DFT results

At the r2SCAN+rVV10 with HSE06 band edges level, InGaO3(10-12) [P63/mmc] grown on RbSmO2(10-11) [R-3m] (remark: 4f levels left out) shows a VBO (InGaO3 relative to RbSmO2) of -1.25 eV and a CBO (InGaO3 relative to RbSmO2) of -2.83 eV.
At the r2SCAN+rVV10 level, Ba3SnO(110) [Pm-3m] deposited on Sm(0001) [P63/mmc] shows a separation work of 0.811 J/m2, a shortest nearest-neighbor distance across the interface of 3.23 Å and an interfacial contact potential of -1.55 eV.
At the r2SCAN+rVV10 with HSE06 band edges level, Pm-3m KHgF3(100) on Fm-3m SnTe(100), fit 2 shows a VBO (KHgF3 relative to SnTe) of -2.15 eV and a CBO (KHgF3 relative to SnTe) of -0.241 eV.
At the r2SCAN+rVV10 level, tungsten carbide-type MoC(10−11) with an Au(111) overlayer shows an ideal work of separation (W_sep) of 2.96 J/m2, a work of adhesion (capped at twice the metal surface energy) of 2.45 J/m2, a wetting angle θ of 0 ° and an interface distance d_int of 2.22 Å.
According to r2SCAN+rVV10 with HSE06 band edges, ZnS(110) [F-43m] grown on Cu2HgGeS4(001) [I-42m], fit 2 has a VBO (ZnS relative to Cu2HgGeS4) of -1.70 eV and a CBO (ZnS relative to Cu2HgGeS4) of 0.624 eV.
According to r2SCAN+rVV10 with HSE06 band edges, P63/mmc Ti2GaN(0001) on Pnnm OsAs2(001), fit 2 (remark: this method failed a lab check: a barrier's change between two metals on one substrate) has an electron barrier height of 0.936 eV and a hole barrier height of 0.318 eV.
According to r2SCAN+rVV10, Ge2Sb2Te5(0001) [P-3m1] deposited on Au2O3(010) [Fdd2], fit 2 has a separation work of 1.01 J/m2, a shortest nearest-neighbor distance across the interface of 2.20 Å and an interface dipole (ID) of -1.73 eV.
According to r2SCAN+rVV10, TaGe2(0001) [P6222] deposited on CuI(0001)A [P63mc] (remark: this method failed a lab check: work of separation) has a separation work of 1.01 J/m2.